Computed values

We ran DFT-PBEsol on Na2SiTeO6 (space group R3, #146) and found that its shear modulus (Hill average) is 50.15 GPa, its Young's modulus (Hill average) is 127.5 GPa, its elastic constant C11 is 256.1 GPa, its elastic constant C12 is 98.95 GPa and its elastic constant C13 is 27.11 GPa.